Simulation summary

When AlI* + H* → Al* + HI* on the Al-terminated NiAl(100) surface is calculated with rev-vdW-DF2 (remark: this method puts whole depositions too far uphill), the ΔrE for separately adsorbed species is 1.95 eV.
We ran r2SCAN+rVV10 on the etch step (*Ge)2GeH2 + H(g) → (*Ge)GeH3 + *Ge• (H• breaking the Ge-Ge back bond; once the site has reacted with 1 H2) on (2×1) Ge(100) with one hydrogen atom chemisorbed on each atom of the surface dimers (1.28 nm² surface cell) (remark: not checked against measurements) and found that its reaction energy from separated reactants to product is -1.08 eV.
We ran RPBE//rev-vdW-DF2 on the decomposition of chemisorbed or physisorbed CH3Cl to surface-bound CH3 and Cl on Al/Ru-terminated RuAl(110) (remark: not checked against measurements) and found that its ΔrE for separately adsorbed species is -0.99 eV.
When the reaction cyclo[CCCHCHCHCH]* → CCHCHCHCHC* on Ir(100) is calculated with rev-vdW-DF2 (remark: not checked against measurements), the ΔrE for separately adsorbed species is 0.30 eV.
When the reaction Rh(CH2CHCHCH2)(Cp)* + O* → Rh(CH2CHCHCH)(Cp)* + OH* on Rh(100) is calculated with r2SCAN+rVV10//rev-vdW-DF2 (remark: this method puts whole depositions too far uphill; an adsorbate's ring lies on the surface, and has nearly left its metal), the ΔrE for separately adsorbed species is -0.38 eV.
We ran HSE06-D3(BJ)//r2SCAN+rVV10 on the ligand transfer F* + SiFCl3 → Cl* + SiF2Cl2, which hands Cl to a top La atom (originally bonded to 9 F) on LaF3(0001) (1.33 nm² cell) (remark: not checked against measurements; other bonds change too) and found that its E(separated products) − E(most strongly bound state found) is 0.74 eV.
When the reaction Si-O + HCl → Si-Cl + H-O of one molecule with one Si-O bond in a-SiO2 (normal density, bond-switching model) (local geometry of one site selected for a low transition state: Si–O 1.62 Å, Si–O–Si 122°, 4 O nearest neighbours at the attacked Si, 2 Si at the leaving O) is calculated with r2SCAN on r2SCAN+rVV10 geometries (remark: the same calculation in r2SCAN+rVV10 missed its lab check on reaction energies; the glass is a bond-switching model; the attacked bond doesn't fully break), the product-state energy with the free molecule plus empty glass as the zero of energy (negative = more stable) is 0.47 eV.
We ran PBE0-D3(BJ) on r2SCAN+rVV10 geometries on the reaction Nb-O + H2S → Nb-SH + H-O of one molecule with one Nb-O bond in amorphous-phase Nb2O5 (local geometry of one bond selected for a low transition state: length 3.39 Å, Nb–O–Nb angles involving it 113° and 134°, 5 O nearest neighbours at the attacked Nb, 2 Nb at the leaving O) (remark: the same calculation in r2SCAN+rVV10 missed its lab check on reaction energies; a learned potential made the glass; other bonds change too; the search is unsure in glasses with a metal; the attacked bond doesn't fully break; counted from a lower form of the glass) and found that its product-state energy with the free molecule plus empty glass as the zero of energy (negative = more stable) is -0.62 eV.
We ran ωB97M-V//r2SCAN+rVV10 on the ligand transfer F* + Al(C2H5)3 → C2H5* + AlF(C2H5)2, which hands C2H5 to a top Sc atom (originally bonded to 5 F) on ScF3(100) slab at its fivefold-coordinated site (1.62 nm² surface cell) (remark: not checked against measurements; the product has a lower form) and found that its reaction energy at infinite separation of both reactants and products is 1.20 eV and its energy change on desorption of the gaseous product is 2.26 eV.
When the reaction CpH* → (Cp)* + H* on Si/Ti-terminated Ti5Si3(0001) is calculated with rev-vdW-DF2 (remark: not checked against measurements; the program warned about an electronic state), the ΔrE for separately adsorbed species is -1.38 eV.
We ran r2SCAN+rVV10//rev-vdW-DF2 on the elementary step cyclo[C(CH3)(NCH3)N(CH3)SiH]* → cyclo[C(CH3)(NCH3)N(CH3)Si]* + H* on NiSi(010) with mixed Ni/Si termination (lattice setting b < a < c) (remark: not checked against measurements; a bond is so stretched that an adsorbate may be little more than its pieces) and found that its ΔrE for separately adsorbed species is -0.24 eV.
When the etch step *AsH2 + *AsH → *As + AsH3(g) (AsH3 forming from AsH2 and a neighbouring AsH; once the site has reacted with 3 HF) on clean GaAs(110) (1.35 nm² surface cell) is calculated with r2SCAN+rVV10 (remark: not checked against measurements; the initial surface may have a lower form; the product's form varies between like surfaces; the reference surface relaxed to a lower form), the reaction energy E_rxn with the separated products as the final state is 1.53 eV and the reaction energy with the products still on the surface, before desorption is 0.49 eV.
We ran r2SCAN+rVV10 on the reaction Si-O + H2S → Si-SH + H-O of one molecule with one Si-O bond in amorphous SiO2 with one OH group per six Si atoms (Si36O75H6 model) (minimum over the sampled bonds of this type) (remark: this method missed its lab check on reaction energies; the glass is a bond-switching model) and found that its product-state energy with the free molecule plus empty glass as the zero of energy (negative = more stable) is 0.14 eV.
We ran r2SCAN+rVV10//rev-vdW-DF2 on the decomposition of chemisorbed or physisorbed PF2 to surface-bound PF and F on Co/Si-terminated CoSi2(110) (remark: not checked against measurements) and found that its ΔrE for separately adsorbed species is -0.54 eV.
We ran rev-vdW-DF2//r2SCAN+rVV10 on the etch step (*Si)GeH3 + H(g) → *Si• + GeH4(g) (H• breaking the last Ge-Si back bond, from the Ge side; once the site has reacted with 2 H2) on Si0.5Ge0.5(100)-(2×1), with one H on each dimer atom (at a site with one Ge that starts bonded to H at 1.53, H at 1.53, H at 1.54 and Si at 2.40 Å, whose 2.40 Å bond breaks, 1.22 nm² cell) (remark: not checked against measurements; may include the relief of strain in an etched pit; one random arrangement of the alloy) and found that its energy of reaction for infinitely separated reactants and products is -1.48 eV, its final-state energy relative to the separated reactants (products still adsorbed) is -1.74 eV and its E_des of the gaseous product is 0.26 eV.
When the reaction Si2Cl6 → SiCl3* + SiCl3* (dissociative adsorption; SiCl3 = trichlorosilyl) on pristine MgO(100) surface (1.41 nm² surface cell) is calculated with HSE06-D3(BJ)//r2SCAN+rVV10 (remark: not checked against measurements), the reaction energy relative to the separated reactants is -2.08 eV.
We ran r2SCAN+rVV10//rev-vdW-DF2 on the reaction TaHCp2* → TaH(Cp)* + (Cp)* on N-terminated ε-TaN(10-11) (remark: this method puts whole depositions too far uphill; an adsorbate's ring lies on the surface, and has nearly left its metal) and found that its ΔrE for separately adsorbed species is -0.68 eV.
When the reaction Zr(CH3C(CH2)CH3)F3* → ZrF3* + CH3C(CH2)CH3* on Al-terminated D023-ZrAl3(110) is calculated with RPBE//rev-vdW-DF2 (remark: this method puts whole depositions too far uphill), the ΔrE for separately adsorbed species is 0.42 eV.
When the reaction Cl* + H* → HCl(g) (recombinative desorption) at neighbouring atoms of two dimers in one row (Ge-Cl and Ge-H) on otherwise clean Ge(001)-2×1, with one Ga atom as the first atom's partner in its dimer (2.56 nm² cell) is calculated with RPBE//r2SCAN+rVV10 (remark: not checked against measurements), the energy change of reaction, final state = separated products is 1.22 eV, the reaction energy ΔE before by-product desorption, products adsorbed is 1.51 eV and the ΔE_des of the gaseous product is -0.28 eV.
When the reaction InMe2* → InMe* + Me* (further dissociation; following InMe3 → InMe2* + Me*; the grafted In is bonded to two O of the surface) on bare (-111) surface of monoclinic HfO2 (1.31 nm² supercell) is calculated with rev-vdW-DF2//r2SCAN+rVV10 (remark: not checked against measurements), the ΔE is 1.12 eV.
When the reaction Si-O + HCl → Si-Cl + H-O of one molecule with one Si-O bond in amorphous-phase MgSiO3 (on average for 3 bonds taken as representative) is calculated with rev-vdW-DF2 on r2SCAN+rVV10 geometries (remark: the same calculation in r2SCAN+rVV10 missed its lab check on reaction energies; a learned potential made the glass; the search is unsure in glasses with a metal; many such bonds gave no path), the product-state energy with the free molecule plus empty glass as the zero of energy (negative = more stable) is 1.30 eV.
We ran RPBE//rev-vdW-DF2 on HCOOH* dissociation to HCOO* + H* on CO/Mo(110) with 10.7 CO species/nm² (surface cell area 1.12 nm²) (remark: not checked against measurements) and found that its ΔrE for separately adsorbed species is -0.57 eV.
We ran r2SCAN+rVV10//rev-vdW-DF2 on the reaction Hf(HN(CH3)2)(N(CH3)2)3N* → Hf(N(CH3)2)3N* + HN(CH3)2* on Hf/N-terminated HfN(100) (remark: this method puts whole depositions too far uphill) and found that its ΔrE for separately adsorbed species is -0.29 eV.
When the reaction Ni(CH3NC(CH3)NCH2)(Me-amd)* → Ni(Me-amd)* + CH3NC(CH3)NCH2* on Ni(111) (Me-amd: N,N'-dimethylacetamidinate) is calculated with optB88-vdW//rev-vdW-DF2 (remark: this method puts whole depositions too far uphill), the ΔrE for separately adsorbed species is 0.18 eV.